- Sc3In3Ga2N8 [C2/m], neutral antisite Ga on the In sublattice (site 1 of 2), 48-atom simulation cell: r²SCAN mean outward shift of the defect site's first shell of neighbours -0.089 Å, largest shift of a host atom 0.110 Å
- SnGeSiO6 [P312], neutral vacancy on the O sublattice, 27-atom simulation cell: r²SCAN mean outward shift of the defect site's first shell of neighbours -0.079 Å, largest shift of a host atom 0.368 Å
- K2Pb2Ge2O7 [P-3], neutral vacancy on the O sublattice (2-fold site), 26-atom simulation cell: HSE mean outward shift of the defect site's first shell of neighbours -0.460 Å, largest shift of a host atom 0.460 Å
- K2CdPbO4 [P2/m], neutral Pb-on-Cd antisite, 32-atom cell: r²SCAN mean outward shift of the defect site's first shell of neighbours 0.101 Å, largest shift of a host atom 0.112 Å
- LiH2SeI [Pmma], neutral H vacancy, 40-atom cell: HSE mean outward shift of the defect site's first shell of neighbours -0.416 Å, largest shift of a host atom 0.708 Å
- BaSr2InO [P4/mmm], neutral vacancy on the Sr sublattice, 30-atom simulation cell: r²SCAN mean outward shift of the defect site's first shell of neighbours 0.128 Å, largest shift of a host atom 0.298 Å
- K3TiNb2O9 [P-3m1], neutral vacancy on the Nb sublattice, 30-atom simulation cell: r²SCAN mean outward shift of the defect site's first shell of neighbours 0.222 Å, largest shift of a host atom 0.733 Å
- In5As2Sb3 [Cm], neutral In-on-Sb antisite (site 1 of 2), 30-atom cell: r²SCAN mean outward shift of the defect site's first shell of neighbours -0.038 Å, largest shift of a host atom 0.098 Å
- CrPd14Ga [P4/mmm], neutral antisite Cr on the Pd sublattice (site 2 of 5), 32-atom simulation cell: r²SCAN mean outward shift of the defect site's first shell of neighbours -0.022 Å, largest shift of a host atom 0.035 Å
- Ti2NbSi2 [P4/mbm], neutral antisite Nb on the Ti sublattice, 30-atom simulation cell: r²SCAN mean outward shift of the defect site's first shell of neighbours 0.024 Å, largest shift of a host atom 0.030 Å
- double perovskite Ba2LiOsO6, neutral vacancy on the Ba sublattice, 40-atom simulation cell: r²SCAN mean outward shift of the defect site's first shell of neighbours 0.042 Å, largest shift of a host atom 0.057 Å
- PtNi3Al4 [I4/mmm], neutral antisite Al on the Pt sublattice, 32-atom simulation cell: r²SCAN (remark: doubtful: a label or description may not fit the structure that was computed) mean outward shift of the defect site's first shell of neighbours 0.010 Å
- TiMnFePt [F-43m], neutral antisite Pt on the Fe sublattice, 32-atom simulation cell: GGA-PBEsol mean outward shift of the defect site's first shell of neighbours 0.059 Å, largest shift of a host atom 0.062 Å
- CmPt2 [Fd-3m], neutral Cm substitutional on Pt, 24-atom simulation cell: GGA-PBEsol mean outward shift of the defect site's first shell of neighbours 0.015 Å, largest shift of a host atom 0.141 Å
- Ca3Ir2B [C2/c], neutral B vacancy, 24-atom cell: r²SCAN mean outward shift of the defect site's first shell of neighbours -0.074 Å, largest shift of a host atom 0.249 Å
- Cd2Hg3Te5 [Cm], neutral vacancy on the Cd sublattice, 30-atom simulation cell: r²SCAN mean outward shift of the defect site's first shell of neighbours -0.250 Å, largest shift of a host atom 0.286 Å